Simulation summary

| Crystal | Symmetry | System | Theory | Remark | Work function [eV] |
|---|---|---|---|---|---|
| Ba3CaSr2 (100) | Cmmm, #65 | 16.6-Å-thick slab | r²SCAN | - | 2.45 |
| D1a MoNi4 (101) | - | 11.9-Å-thick slab | AM05 | - | 4.28 |
| O4VW (100) | Pmn21, #31 | 4.2-Å-thick slab | r²SCAN | - | 5.11 |
| Zr2IrZn | P21/m | (010) surface, 8.6 Å film | optB88-vdW | - | 3.37 |
| L10 IrNb (101) | - | 11.4-Å-thick slab | HSE06 | doubtful: the cells may differ in a second way, such as a distortion that only some of them made, so their differences needn't come from the stated change | 4.32 |
| Nb2WS4Se2 | - | P substituting for Se in a sheet, 1 in 8 | PBEsol | doubtful | 5.91 |
| LaCo2Ga5 | Immm | (010) surface, 13.7 Å film | BEEF-vdW | - | 4.17 |
| C3NbTaV (110) | I4mm, #107 | 6.5-Å-thick slab | r²SCAN | - | 3.60 |